crystal	symmetry	case	functional	remark	result
CuGa$_{3}$P$_{2}$Se$_{2}$	No. 115	at 300 kelvin	r2SCAN	-	cutoff frequency for 50% of the phonon heat transport 39 cm⁻¹; cutoff frequency for 90% of the phonon heat transport 106 cm⁻¹
Zr2NiP2	P63/mmc	-	r2SCAN + spin-orbit coupling	The undoped crystal's own electrons and holes change the coefficient by 10 μV/K or more up to 10²¹ per cm³ at 300 K, up to 10²¹ at 600 K and up to 10²¹ at 900 K, and the second set's often at heavier doping and lower temperature too. Those values, of which some even have their sign reversed, hang on the overlap, and on giving electrons and holes the same relaxation time. r2SCAN can close a real gap. HSE06 gives these bands no gap	intrinsic carrier concentration at 300 K 7.7e+20 cm⁻³; intrinsic carrier concentration at 600 K 8.6e+20 cm⁻³; intrinsic carrier concentration at 900 K 9.8e+20 cm⁻³
C15 HfCo2	Fd-3m	-	r2SCAN	-	average on-site harmonic force constant for hafnium 145 N/m; average on-site harmonic force constant for cobalt 173 N/m
OsOCl$_{2}$	No. 71	-	r2SCAN+rVV10	-	phonon cut-off frequency ν$_{max}$ 926 cm⁻¹; highest Γ-point LO phonon wavenumber 871 cm⁻¹; ⟨ω$_{ph}$⟩ 293 cm⁻¹; θ$_{D}$ (from mean phonon frequency) 563 K; widest phononic band gap 342 cm⁻¹; vibrational energy at 0 K 54.6 meV atom⁻¹